Compound & Space group & Functional & ΔH$_f$ [eV atom⁻¹] & measured \\
\hline
beta-PbF$_2$ & - & RPBE & -2.29 & formation enthalpy = -675.99 kJ/mol (β, 298.15 K) \\
CuZnAlP2 & Pmmm & PBE & 0.10 & - \\
rhombohedral GaAl$_3$As$_3$Sb & R3m & PET-MAD-S 1.6+D3(BJ) (machine-learned potential) & -0.43 & - \\
triclinic Li$_5$Mn$_3$Si$_2$O$_{10}$ & P1 & PBE+U & -2.46 & - \\